First-principles data

According to rev-vdW-DF2, Si(CH3)(OCH(CH2N(CH3)2)(CH3)) adsorbed on Cu(111) has a smallest bond length between Si of the adsorbate and Cu of the surface of 2.33 Å, a r(C–Si) within the adsorbate of 1.89 Å, a r(Si–O) within the adsorbate of 1.68 Å, a r(O–C) within the adsorbate of 1.42 Å, a d_C–C of the adsorbed species of 1.52 Å and a r(C–N) within the adsorbate of 1.48 Å.